Simulation summary

Calculations on the gas-phase dissociative ionization e⁻ + LaEt2(NH2) → LaEt2 + NH2⁺ + 2 e⁻ with PBE0-D3(BJ)//ωB97X-D3(BJ) (remark: not checked against measurements) yield a thermochemical onset at 0 K of 15.03 eV.
With CCSD(T)//ωB97X-D3(BJ), we obtain for the gas-phase ion-pair formation e⁻ + AlMe(NiPr2) → Al(NiPr2)⁺ + CH3⁻ + e⁻ (remark: not checked against measurements) a thermochemical onset at 0 K of 9.07 eV.
With ωB97M-V//ωB97X-D3(BJ), we obtain for the gas-phase ion-pair formation e⁻ + SnF(hmds) → Sn(hmds)⁺ + F⁻ + e⁻ (hmds: bis(trimethylsilyl)amido) (remark: not checked against measurements) a thermochemical onset at 0 K of 7.66 eV.
With PBE0-D3(BJ)//ωB97X-D3(BJ), we obtain for the gas-phase dissociative ionization e⁻ + AlMe2(NC4H8) → AlMe2 + NC4H8⁺ (rearranged) + 2 e⁻ (ligand: pyrrolidino) (remark: not checked against measurements) a thermochemical onset at 0 K of 9.09 eV.
With ωB97M-V//ωB97X-D3(BJ), we obtain for the gas-phase dissociative electron attachment e⁻ + IrCp(vtms)(CO) → Ir(vtms)(CO)⁻ + Cp (vtms: vinyltrimethylsilane) (remark: not checked against measurements) a thermochemical onset at 0 K of 2.38 eV.
Calculations on the gas-phase ion-pair formation e⁻ + GeCl3(NMe2) → GeCl3⁻ + NMe2⁺ (rearranged) + e⁻ with CCSD(T)//ωB97X-D3(BJ) (remark: not checked against measurements) yield a thermochemical onset at 0 K of 5.14 eV.
With r²SCAN-D4//ωB97X-D3(BJ), we obtain for the gas-phase dissociative ionization e⁻ + PMe2(tBu) → PMe2 + tBu⁺ + 2 e⁻ (remark: not checked against measurements) a thermochemical onset at 0 K of 9.19 eV.
Calculations on the polar dissociation of an isolated WCl5(SH) molecule by electron impact to isomerized WCl4(SH)⁺ and Cl⁻ with CCSD(T)//ωB97X-D3(BJ) (remark: not checked against measurements; some of this molecule's thresholds have a large triples correction) yield a thermochemical onset at 0 K of 6.20 eV.
With r²SCAN-D4//ωB97X-D3(BJ), we obtain for the gas-phase dissociative ionization e⁻ + IrCp(vtms)(CO) → IrCp(CO)⁺ + SiMe3(vinyl) + 2 e⁻ (vtms: vinyltrimethylsilane) (remark: not checked against measurements) a thermochemical onset at 0 K of 9.77 eV.
Calculations on the gas-phase ion-pair formation e⁻ + YCl3(PMe3) → YCl3⁻ + PMe3⁺ + e⁻ with ωB97M-V//ωB97X-D3(BJ) (remark: not checked against measurements) yield a thermochemical onset at 0 K of 7.78 eV.
Calculations on the gas-phase dissociative electron attachment e⁻ + ScCl3(thf) → ScCl3⁻ + THF (thf: tetrahydrofuran) with B2GP-PLYP-D3(BJ)//ωB97X-D3(BJ) (remark: not checked against measurements) yield a thermochemical onset at 0 K of 0.00 eV.
With r²SCAN-D4//ωB97X-D3(BJ), we obtain for the gas-phase dissociative electron attachment e⁻ + PtCl2(cod) → PtCl(cod)⁻ (rearranged) + Cl (cod: 1,5-cyclooctadiene) (remark: not checked against measurements) a thermochemical onset at 0 K of 2.07 eV.
With B2GP-PLYP-D3(BJ)//ωB97X-D3(BJ), we obtain for the gas-phase dissociative ionization e⁻ + Ru(vtms)(CO)4 → Ru(vtms)(CO)3⁺ + CO + 2 e⁻ (vtms: vinyltrimethylsilane) (remark: not checked against measurements) a thermochemical onset at 0 K of 8.65 eV.
With ωB97M-V//ωB97X-D3(BJ), we obtain for the gas-phase dissociative ionization e⁻ + CoCp(CO)(SMe2) → CoCp(SMe2)⁺ + CO + 2 e⁻ (remark: not checked against measurements; a ground state's spin is unsure) a thermochemical onset at 0 K of 6.85 eV.
Calculations on the gas-phase ion-pair formation e⁻ + Zr(vinyl)(NMe2)3 → Zr(NMe2)3⁺ + C2H3⁻ + e⁻ with ωB97M-V//ωB97X-D3(BJ) (remark: not checked against measurements) yield a thermochemical onset at 0 K of 8.08 eV.
Calculations on the gas-phase dissociative electron attachment e⁻ + Nb(O)HEt2 → Nb(O)HEt⁻ (rearranged) + C2H5 with CCSD(T)//ωB97X-D3(BJ) (remark: not checked against measurements; some of this molecule's thresholds have a large triples correction) yield a thermochemical onset at 0 K of 1.90 eV.